DFT results

When FeRbO2 (Pna2_1, orthorhombic) is calculated with r2SCAN+U, the volumetric mass density is 4.17 g/cm^3. When CdPtY4 (F-43m, cubic) is calculated with DFT-r2SCAN, the volumetric mass density is 6.83 g/cm^3, the energy relative to competing phases is -13 meV/atom, the cohesive energy per atom is 4.53 eV/atom and the N(EF) is 0.85 per eV per atom. We ran DFT-r2SCAN on Ca2ReTcO6 (R-3) and found that its volumetric mass density is 6.52 g/cm^3 and its cohesive energy per atom is 5.86 eV/atom. When Ru4Si3Te (R3, rhombohedral) (non-spin-polarized) is calculated with DFT-r2SCAN, the volumetric mass density is 8.90 g/cm^3, the cohesive energy per atom is 5.44 eV/atom and the N(EF) is 0.79 per eV per atom. We ran r2SCAN+U on Mo2FeRbO8 (P-3m1, trigonal) and found that its volumetric mass density is 3.63 g/cm^3 and its energy relative to competing phases is -12 meV/atom. When NaK3S2 (Ibam, orthorhombic) is calculated with DFT-r2SCAN, the volumetric mass density is 1.83 g/cm^3 and the cohesive energy per atom is 2.83 eV/atom. When ZrYLiO4 (P2/c, monoclinic) is calculated with DFT-r2SCAN, the volumetric mass density is 4.35 g/cm^3, the energy relative to competing phases is 32 meV/atom and the cohesive energy per atom is 6.69 eV/atom. We ran r2SCAN+U on FeSr2O3 (Immm, orthorhombic) and found that its volumetric mass density is 5.15 g/cm^3 and its energy relative to competing phases is 6 meV/atom. When enargite-type Cu3PS4 is calculated with r2SCAN+rVV10, the volumetric mass density is 4.29 g/cm^3, the energy relative to competing phases is -69 meV/atom and the cohesive energy per atom is 3.91 eV/atom. When TaFeO4 (I4_1md, tetragonal) is calculated with DFT-PBE, the volumetric mass density is 7.35 g/cm^3, the energy relative to competing phases is 46 meV/atom and the cohesive energy per atom is 6.40 eV/atom. We ran DFT-PBE on Ga3Mg2Y3 (P6_3/mcm, hexagonal) and found that its volumetric mass density is 4.55 g/cm^3, its energy relative to competing phases is 134 meV/atom, its cohesive energy per atom is 3.35 eV/atom and its N(EF) is 0.99 per eV per atom. We ran r2SCAN+U on WVCl6 (R-3, rhombohedral) and found that its volumetric mass density is 4.10 g/cm^3 and its energy relative to competing phases is 93 meV/atom. We ran DFT-PBE on AuCs3Te (Cmc2_1, orthorhombic) and found that its volumetric mass density is 4.27 g/cm^3 and its cohesive energy per atom is 2.22 eV/atom. We ran DFT-r2SCAN on PtLaAs2 (Pnma, orthorhombic) and found that its volumetric mass density is 8.99 g/cm^3, its energy relative to competing phases is 237 meV/atom, its cohesive energy per atom is 4.83 eV/atom and its N(EF) is 0.82 per eV per atom. When SrGa2Te4 (I-4) is calculated with r2SCAN+rVV10, the volumetric mass density is 5.15 g/cm^3 and the cohesive energy per atom is 3.39 eV/atom. When Rb2K7Cl9 (Amm2) is calculated with r2SCAN+rVV10, the volumetric mass density is 2.03 g/cm^3, the energy relative to competing phases is 66 meV/atom and the cohesive energy per atom is 3.33 eV/atom. When Pb2Pd3S2 (C2/c, monoclinic) is calculated with DFT-r2SCAN, the volumetric mass density is 9.08 g/cm^3, the cohesive energy per atom is 3.89 eV/atom and the N(EF) is 0.313 per eV per atom. In the lab, Pb2Pd3S2 (laflammeite, monoclinic) shows a density of 9.41 g/cm³ (natural mineral, calculated from X-ray cell). When CrFeI2F2 (I4_122, tetragonal) is calculated with r2SCAN+U, the volumetric mass density is 4.97 g/cm^3 and the energy relative to competing phases is 75 meV/atom. We ran DFT-r2SCAN on HgC2O2N2 (Cmce, orthorhombic) and found that its volumetric mass density is 4.26 g/cm^3, its energy relative to competing phases is 978 meV/atom and its cohesive energy per atom is 4.03 eV/atom. Experiment gives it a density of 4.42 g/cm³ (fulminate). We ran DFT-PBE on NiVBaAs2 (P4/nmm, tetragonal) and found that its volumetric mass density is 6.33 g/cm^3, its energy relative to competing phases is 33 meV/atom, its cohesive energy per atom is 4.26 eV/atom and its N(EF) is 0.78 per eV per atom. When CoCsO2 (I-42d, tetragonal) is calculated with r2SCAN+rVV10, the volumetric mass density is 5.39 g/cm^3 and the cohesive energy per atom is 4.33 eV/atom. When Cs2AgPbF6 (Fm-3m) is calculated with DFT-r2SCAN, the volumetric mass density is 5.90 g/cm^3, the cohesive energy per atom is 3.63 eV/atom and the N(EF) is 0.157 per eV per atom. We ran DFT-r2SCAN on CuMgP (P2_13, cubic) (non-spin-polarized) and found that its volumetric mass density is 3.94 g/cm^3 and its cohesive energy per atom is 3.45 eV/atom. We ran DFT-r2SCAN on SnRh2BaSb (I4mm, tetragonal) and found that its volumetric mass density is 7.90 g/cm^3, its cohesive energy per atom is 4.46 eV/atom and its N(EF) is 0.59 per eV per atom. When Ag2LiSb (Fm-3m, cubic) is calculated with DFT-PBE, the volumetric mass density is 7.36 g/cm^3, the energy relative to competing phases is 23 meV/atom, the cohesive energy per atom is 2.55 eV/atom and the N(EF) is 0.11 per eV per atom. When NaRb2SbCl6 (Fm-3m, cubic) is calculated with r2SCAN+rVV10, the volumetric mass density is 2.96 g/cm^3, the energy relative to competing phases is 29 meV/atom and the cohesive energy per atom is 3.15 eV/atom. We ran r2SCAN+rVV10 on Au2HgS2 (C2/m, monoclinic) and found that its volumetric mass density is 9.16 g/cm^3, its energy relative to competing phases is -10 meV/atom and its cohesive energy per atom is 3.04 eV/atom. When W2CoLi2O8 (P-1, triclinic) is calculated with r2SCAN+U, the volumetric mass density is 6.95 g/cm^3 and the energy relative to competing phases is -10 meV/atom. We ran DFT-r2SCAN on LaMnOsO6 (P312) and found that its volumetric mass density is 6.84 g/cm^3, its energy relative to competing phases is -25 meV/atom and its cohesive energy per atom is 5.82 eV/atom. When AlCuSe2 (P-42c, tetragonal) is calculated with DFT-r2SCAN, the volumetric mass density is 4.78 g/cm^3, the energy relative to competing phases is 6 meV/atom and the cohesive energy per atom is 3.88 eV/atom. Measurements on AlCuSe2 (chalcopyrite, I-42d) find a density of 4.7 g/cm³. We ran r2SCAN+rVV10 on YTlSe2 (R-3m, rhombohedral) and found that its volumetric mass density is 6.56 g/cm^3, its energy relative to competing phases is -57 meV/atom and its cohesive energy per atom is 4.63 eV/atom. Experimentally, YTlSe2 (monoclinic) has a density of 6.34 g/cm³ (X-ray). We ran r2SCAN+U on WF4 (Fmmm, orthorhombic) and found that its volumetric mass density is 6.66 g/cm^3 and its energy relative to competing phases is 34 meV/atom.